DFT results

crystal, space group, functional, result
WAlBi, I4mm, PBE, elastic stiffness constant C13 76.15 GPa; elastic stiffness constant C33 162.0 GPa; elastic stiffness constant C44 99.87 GPa; νH 0.219; longitudinal sound speed in the polycrystalline material 4.358 km s⁻¹; aggregate shear-wave velocity VS 2.614 km s⁻¹
trigonal SbAlSe3, "P3m1, #156", PBE+D3(BJ), elastic stiffness constant C13 17.41 GPa; elastic stiffness constant C33 45.46 GPa; elastic stiffness constant C44 9.28 GPa; νH 0.304
NiAgCu2, I-4m2, PBEsol, elastic stiffness constant C13 150.5 GPa; elastic stiffness constant C33 200.7 GPa; elastic stiffness constant C44 86.05 GPa; νH 0.363
tetragonal ordered Hf0.5Zr0.5N, "P4/mmm, #123", PBE, elastic stiffness constant C13 112.9 GPa; elastic stiffness constant C33 562.0 GPa; elastic stiffness constant C44 117.4 GPa; νH 0.253; longitudinal sound speed in the polycrystalline material 6.687 km s⁻¹; aggregate shear-wave velocity VS 3.843 km s⁻¹
rhombohedral ordered Sc0.8In0.2N, "R-3m, #166", PBEsol, elastic stiffness constant C13 101.4 GPa; elastic stiffness constant C33 406.4 GPa; elastic stiffness constant C44 121.0 GPa
tetragonal Al3PAs2, "I-4m2, #119", PBE, elastic stiffness constant C13 52.86 GPa; elastic stiffness constant C33 110.1 GPa; elastic stiffness constant C44 53.96 GPa; νH 0.256; empirically estimated Vickers hardness 6.367 GPa; longitudinal sound speed in the polycrystalline material 6.332 km s⁻¹
trigonal TiWC, "P3m1, #156", PBE, elastic stiffness constant C13 124.7 GPa; elastic stiffness constant C33 460.3 GPa; elastic stiffness constant C44 103.9 GPa
rhombohedral ordered Ga0.5Al0.5P0.5Sb0.5, "R3m, #160", PBEsol, elastic stiffness constant C13 33.37 GPa; elastic stiffness constant C33 134.1 GPa; elastic stiffness constant C44 31.81 GPa